DFT results

KAgInCl6 (C2, no. 5) by r2SCAN meta-GGA -> formation enthalpy -1.3 eV atom⁻¹
NbAuAl (P63/mmc, no. 194) by r2SCAN meta-GGA -> formation enthalpy -0.3 eV atom⁻¹
ScTiCo2 (Fm-3m) by MACE-MPA-0 (machine-learned potential) -> formation enthalpy -0.4 eV atom⁻¹
Zr3Ir2RhAl3 (P-62m, no. 189) by HSE06 hybrid DFT (remark: doubtful: it includes the strain energy of another functional's geometry) -> formation enthalpy -1.1 eV atom⁻¹
SrMgPt2Sn (I-4m2) by TM (remark: doubtful: it includes the strain energy of another functional's geometry) -> formation enthalpy -0.7 eV atom⁻¹
MoPt3 (P63/mmc, no. 194) by DFT-LDA -> formation enthalpy -0.3 eV atom⁻¹
W4MoS6Te4 (Cm) by r2SCAN+D3(BJ) -> formation enthalpy -0.6 eV atom⁻¹
BeZnGe2N4 (Ama2) by GGA-PBEsol (remark: doubtful: two programs disagree under PBEsol) -> formation enthalpy -0.5 eV atom⁻¹
PdAg5 (Cmmm, no. 65) by GGA-PBEsol -> formation enthalpy 0.0 eV atom⁻¹
BaPdSe2 (Cmcm, no. 63) by optPBE-vdW -> formation enthalpy -1.2 eV atom⁻¹
K3WS4 (I-43m, no. 217) by r2SCAN meta-GGA -> formation enthalpy -1.1 eV atom⁻¹
Ba6GaBi2 (P-62m, no. 189) by GGA-PBEsol -> formation enthalpy -0.6 eV atom⁻¹
TiHf2PtSe8 (P2/m, no. 10) by r2SCAN-L (remark: doubtful: it includes the strain energy of another functional's geometry) -> formation enthalpy -1.1 eV atom⁻¹
GaAlPSb (Cm) by HSE06 hybrid DFT -> formation enthalpy -0.4 eV atom⁻¹
Ti6C3SO (C2) by BLYP -> formation enthalpy -1.4 eV atom⁻¹
Cr4AgZnSe8 (F-43m, no. 216) by HSE06 hybrid DFT (remark: doubtful: it includes the strain energy of another functional's geometry) -> formation enthalpy -0.8 eV atom⁻¹
BaPt2GeBi (P21/m) by HSE06 hybrid DFT (remark: doubtful: it includes the strain energy of another functional's geometry) -> formation enthalpy -0.8 eV atom⁻¹
Ti2RuFe2IrZnGa (I212121) by r2SCAN meta-GGA (remark: doubtful: it includes the strain energy of another functional's geometry) -> formation enthalpy -0.4 eV atom⁻¹
Li6Nb2O7 (P-1, no. 2) by HSE06 hybrid DFT (remark: doubtful: it includes the strain energy of another functional's geometry) -> formation enthalpy -2.4 eV atom⁻¹
MnPt4Ni5 (P4/m) by SevenNet-l3i5 (machine-learned potential) -> formation enthalpy -0.1 eV atom⁻¹
W2CoRuCu3Ni (C2/m, no. 12) by PET-OMat-S (machine-learned potential) -> formation enthalpy 0.3 eV atom⁻¹
Au2ZnGa2 (P-3m1, no. 164) by PET-OMat-S (machine-learned potential) -> formation enthalpy -0.2 eV atom⁻¹
MgAg2SiTeS3 (Cm, no. 8) by PET-MAD-S 1.6+D3(BJ) (machine-learned potential) -> formation enthalpy -0.7 eV atom⁻¹
Cs2LiAgBr4 (P4mm, no. 99) by rVV10 -> formation enthalpy -1.6 eV atom⁻¹